Simulation summary

Formula	Symmetry	Case	Method	Lattice parameter a [angstrom]	c [angstrom]	Mean dopant-site bond length (CN = 6) [angstrom]	Relative change in volume per atom [%]
δ-MoN	P63mc	B substituting for N (site 2 of 2), 12.5% B	PBEsol	5.703	5.658	2.179	1.246